formula & symmetry & functional & result \\
\hline
Sc$_2$Mn$_2$Si$_2$C & C2/m & r2SCAN & minimum Mn–C interatomic distance 1.82 Å; minimum Mn–Si interatomic distance 2.31 Å; minimum Sc–C interatomic distance 2.41 Å \\
K$_3$Pu$_2$O$_7$ & I4/mmm & r2SCAN & minimum Pu–O interatomic distance 1.93 Å; minimum K–O interatomic distance 2.69 Å \\